With transition-state theory on HSE06-D3(BJ)//r2SCAN+rVV10, we obtain for the reaction O-H* + Ru(cymene)(chd) → O-Ru(cymene)(chd·H)* (Ru(cymene)(chd) = (1,3-cyclohexadiene)(p-cymene)ruthenium) at a full inhibitor layer of (dimethylamino)trimethylsilane (bound by SiMe3(NMe2) + H* → SiC3H9* + C2H7N; 2.8 per nm²), less one molecule per cell, on a-SiO2 (4.1 OH/nm²) (in-plane cell area 1.45 nm², pressure of the gas 10 Pa) (remark: not checked against measurements; an unconfirmed saddle; one patch of a glass that a learned potential made; the slab has a lower form; with estimated vibrations) an Arrhenius activation energy Ea with the adsorbed state as initial state, T = 250 °C of 1.39 eV, a log10 k_fwd (k_fwd in s⁻¹, adsorbed reactant) at 250 °C of -1.4, a log10 kr (reverse reaction, kr in s⁻¹) at 250 °C of 9.9 and a log10 of the forward rate per site in s⁻¹ at 250 °C, ignoring the reverse reaction of -8.1.

Calculations on the gas-phase dissociative ionization e⁻ + SiH3(OPh) → SiH2(OPh) + H⁺ + 2 e⁻ with r2SCAN-D4//ωB97X-D3(BJ) (remark: not checked against measurements) yield an Eth (thermochemical, 0 K) of 17.34 eV.

Calculations on a substitutional vanadium impurity at the gallium site in IGZO (ZnInGaO4) (space group R3m, no. 160) (ordered host, 1×10²⁰ defects per cm³ in charge state +2, at 300 K, within the RTA, excluding free-carrier scattering) with r2SCAN + T-matrix and Boltzmann transport (remark: this method missed its lab check on dopants that give free carriers; the defect's scattering is probably a little low; the real, disordered material conducts heat much less well) yield a phonon frequency at 50% thermal conductivity accumulation of 1.6 THz and a Λph at 50% cumulative κph of 220 nm.

With HSE06 on r2SCAN+rVV10 geometries, we obtain for rock salt-type AlN:Sc (41.7% of cations) (fully relaxed, single Al28Sc20N48 SQS) (remark: the same calculation in r2SCAN+rVV10 missed its lab check) a total energy difference with respect to the wurtzite phase of 92.0 meV per formula unit.

With DD-r2SCAN, we obtain for a vacant oxygen site (VO) in ferroelectric orthorhombic hafnium(IV) oxide (ground-state structure at each charge state q) (remark: not checked against measurements) a relaxation volume ΔV_rel of the +2 charge state, Fermi energy at the valence band edge of 0.5 Å³, a trace of the relaxation volume tensor for q = +2, EF at the CBM of 4.1 Å³, a sensitivity of the defect formation energy to biaxial tensile strain in the (001) plane, charge state +2, electron chemical potential at the VBM of -69 meV/% and a strain derivative of the defect formation energy under uniaxial tension along [100], charge state +2, Fermi level at the VBM of -20 meV/%.

With HSE06, we obtain for a substitutional lead impurity at the silicon site (PbSi) in zincblende GeSi (chemical potentials referenced to the elemental phases) (remark: not checked against measurements) a ΔHf (EF = E_VBM + Eg/2) of 1.10 eV, a most stable charge state with the Fermi level at midgap of 0.00 e and a formation energy at the VBM for charge state 0 of 1.10 eV.

Calculations on the vacancy-carbon pair (VN–CN) in β-trisilicon tetranitride (charge 0, Cs symmetry, atom: the defect's C, with 3 Si as neighbours) with r²SCAN yield a largest principal self-force constant with all other atoms frozen of 52.5 eV/Å², an on-site force constant along the intermediate principal axis (all other atoms fixed) of 38.2 eV/Å² and a minimum principal value of the onsite force-constant tensor Φii (all other atoms clamped) of 7.05 eV/Å².

With r2SCAN + SOC, we obtain for Zr3Al (space group Pm-3m, no. 221) (remark: not checked against measurements) a ballistic conductance per unit area across the (001) plane of 0.515 ×10¹⁵ S/m², a ballistic conductance per unit area across the (110) plane of 0.514 ×10¹⁵ S/m², a ballistic conductance per unit area across the (111) plane of 0.496 ×10¹⁵ S/m² and a ⟨G/A⟩ in the ballistic limit, averaged over all plane normals of 0.512 ×10¹⁵ S/m².